{"formula": "wurtzite aluminum nitride", "case": "neutral interstitial N (N(i)), 48-atom host supercell, N-rich regime", "xc": "PBEsol", "E_f [eV]": 4.60}
{"formula": "scheelite-type calcium selenate", "case": "neutral Ca vacancy (V(Ca)), relative to the pure elements, supercell of 24 atoms", "xc": "MACE-MPA-0 (machine-learned potential)", "E_f [eV]": 10.62}
{"formula": "gallium indium nitride Ga5InN6", "sg": "P3m1", "case": "neutral N vacancy (V(N)) (site 2 of 6), relative to the pure elements, supercell of 48 atoms", "xc": "PET-OMat-S (machine-learned potential)", "E_f [eV]": 0.56}
{"formula": "zirconium titanium carbide Zr3TiC4", "sg": "Pm-3m", "case": "neutral Ti vacancy (V(Ti)), relative to the pure elements, supercell of 32 atoms", "xc": "PBEsol", "E_f [eV]": 8.33}
{"formula": "LaYAl2O6", "sg": "R32", "case": "neutral Al vacancy, 40-atom cell, from the pure elements", "xc": "PET-OMat-S+D3(BJ) (machine-learned potential)", "E_f [eV]": 12.03}
{"formula": "IGZO (InGaZnO4)", "sg": "R3m", "case": "neutral Ga vacancy (V(Ga)), relative to the pure elements, supercell of 28 atoms", "xc": "WC", "E_f [eV]": 8.58}
{"formula": "copper zinc tin sulfide (Cu2ZnSnS4)", "sg": "I-4", "case": "neutral Sn vacancy (V(Sn)), relative to the pure elements, supercell of 32 atoms", "xc": "PBEsol", "E_f [eV]": 3.30}
{"formula": "NaAu2 intermetallic", "sg": "I4_1/amd", "case": "neutral Au vacancy (V(Au)), biaxially strained by -0.5% in the (001) plane, supercell of 24 atoms, sodium-rich", "xc": "r²SCAN", "E_f [eV]": 0.45}
{"formula": "Ru5Pt", "sg": "P-6m2", "case": "neutral Ru vacancy (site 1 of 3), under +1.5% of biaxial strain in the (0001) plane, 24-atom cell, Ru-rich", "xc": "PBEsol", "remark": "doubtful: it includes the strain energy of another functional's geometry", "E_f [eV]": 2.96}
{"formula": "titanium hafnium silicide TiHf2Si6", "sg": "C222", "case": "neutral Hf vacancy (V(Hf)), relative to the pure elements, supercell of 36 atoms", "xc": "PBE", "remark": "doubtful: it includes the strain energy of another functional's geometry", "E_f [eV]": 3.89}
{"formula": "Zr3Ag intermetallic", "sg": "Pm-3m", "case": "neutral Zr vacancy (V(Zr)) (site 2 of 2), 32-atom host supercell, Zr-rich regime", "xc": "PBE", "remark": "doubtful: it includes the strain energy of another functional's geometry", "E_f [eV]": 1.66}
{"formula": "In5AlN2Sb4", "sg": "Pm", "case": "neutral Sb vacancy (site 1 of 4), 24-atom cell, from the pure elements", "xc": "r²SCAN", "E_f [eV]": 1.77}
{"formula": "WVS3Se", "sg": "P3m1", "case": "neutral Se vacancy (Vac(Se)), relative to the pure elements, supercell of 24 atoms", "xc": "vdW-DF", "remark": "doubtful: it includes the strain energy of another functional's geometry", "E_f [eV]": 1.54}
{"formula": "Nb6PbSn", "sg": "Pm-3", "case": "neutral Sn vacancy, 32-atom cell, from the pure elements", "xc": "PBE", "E_f [eV]": 4.45}
{"formula": "TaSiC2", "sg": "P3m1", "case": "neutral C vacancy (V(C)) (site 6 of 6), relative to the pure elements, supercell of 36 atoms", "xc": "PBEsol", "E_f [eV]": 1.49}
{"formula": "indium(III) antimonide-I", "case": "neutral In antisite on the Sb site (In(Sb)), 32-atom host supercell, Sb-rich regime", "xc": "PET-OMat-S (machine-learned potential)", "E_f [eV]": 1.47}
{"formula": "platinum germanide Pt2Ge", "sg": "P31m", "case": "neutral Pt vacancy (V(Pt)) (11-fold site), 27-atom host supercell, Pt-rich regime", "xc": "PBEsol", "E_f [eV]": 0.34}
{"formula": "In5P3AsSb", "sg": "Cm", "case": "neutral As antisite on the P site (As(P)) (site 2 of 3), relative to the pure elements, supercell of 30 atoms", "xc": "optB88-vdW", "remark": "doubtful: it includes the strain energy of another functional's geometry", "E_f [eV]": -0.06}
{"formula": "GeSi15", "sg": "Amm2", "case": "neutral Si vacancy (site 4 of 8), 32-atom cell, Ge-rich", "xc": "PET-OMat-S (machine-learned potential)", "E_f [eV]": 3.56}
{"formula": "strontium platinum antimonide SrPtSb", "sg": "P-6m2", "case": "neutral Sb vacancy (V(Sb)), 24-atom supercell, +0.75% in-plane biaxial strain, (0001)-oriented in the ordered crystal's frame, pure-element reservoirs", "xc": "PBE", "remark": "doubtful: it includes the strain energy of another functional's geometry", "E_f [eV]": 2.65}
{"formula": "lanthanum rhodium germanide LaRhGe3", "sg": "Fmm2", "case": "neutral Ge antisite on the Rh site (Ge(Rh)), 25-atom supercell, +1.2% in-plane biaxial strain, (110)-oriented in the ordered crystal's frame, pure-element reservoirs", "xc": "r²SCAN", "remark": "doubtful: it includes the strain energy of another functional's geometry", "E_f [eV]": 3.34}
{"formula": "Mg4SnSiO8", "sg": "F-43m", "case": "neutral H interstitial (H(i)), relative to the pure elements, supercell of 28 atoms", "xc": "r²SCAN", "remark": "doubtful: it includes the strain energy of another functional's geometry", "E_f [eV]": 2.41}
{"formula": "copper gallium disulfide (CuGaS2)", "sg": "P3m1", "case": "neutral S vacancy (V(S)) (next to 3 Cu and 1 Ga), (0001) biaxial strain ε = -4.5%, 36-atom cell, relative to the pure elements", "xc": "PET-OMat-S (machine-learned potential)", "E_f [eV]": 0.44}
{"formula": "yttrium dialuminide (YAl2)", "sg": "Fd-3m", "case": "neutral Y vacancy (V(Y)), 24-atom host supercell, Y-rich regime", "xc": "PBEsol", "E_f [eV]": 2.31}
{"formula": "aluminum gallium magnesium oxide AlGaMgO4", "sg": "R3m", "case": "neutral Li interstitial (Li(i)), relative to the pure elements, supercell of 28 atoms", "xc": "SevenNet-l3i5 (machine-learned potential)", "E_f [eV]": 1.09}
{"formula": "δ-MoN", "sg": "P63mc", "case": "neutral Mo vacancy (site 1 of 2), 32-atom cell, N-rich", "xc": "PBE", "remark": "doubtful", "E_f [eV]": 0.10}
{"formula": "indium gallium oxide InGaO3", "sg": "R-3", "case": "neutral interstitial Ga (Ga(i)), relative to the pure elements, supercell of 40 atoms", "xc": "MACE-MPA-0 (machine-learned potential)", "E_f [eV]": 3.60}
{"formula": "cobalt nickel silicide CoNi3Si8", "sg": "C2/m", "case": "neutral Ni vacancy (V(Ni)) (site 1 of 2), relative to the pure elements, supercell of 36 atoms", "xc": "PET-OMat-S (machine-learned potential)", "E_f [eV]": 2.46}
{"formula": "monoclinic digallium triselenide", "case": "neutral Se vacancy (V(Se)) (site 1 of 3), 30-atom host supercell, Se-rich regime", "xc": "LDA", "remark": "doubtful: it includes the strain energy of another functional's geometry", "E_f [eV]": 2.63}
{"formula": "tungsten molybdenum silicide WMoSi4", "sg": "P4/mmm", "case": "neutral Si antisite on the Mo site (Si(Mo)), relative to the pure elements, supercell of 24 atoms", "xc": "r²SCAN", "remark": "doubtful: it includes the strain energy of another functional's geometry", "E_f [eV]": 6.07}
{"formula": "hafnium zirconium titanium silicide Hf2ZrTiSi4", "sg": "Pm", "case": "neutral Hf vacancy (V(Hf)) (site 1 of 2), relative to the pure elements, supercell of 32 atoms", "xc": "r²SCAN", "remark": "doubtful: it includes the strain energy of another functional's geometry", "E_f [eV]": 3.70}
{"formula": "Sn3GeSi8", "sg": "Cm", "case": "neutral Ge antisite on the Sn site (Ge(Sn)) (site 2 of 3), relative to the pure elements, supercell of 36 atoms", "xc": "PBE", "remark": "doubtful: it includes the strain energy of another functional's geometry", "E_f [eV]": -0.55}